Simulation summary

Task: estimate the mBJ result for ScInO3 in R32, no. 155 (+3% (0001) biaxial strain, out-of-plane dimension fixed).
Answer: hole mass (harmonic mean over directions) 1.832 m_e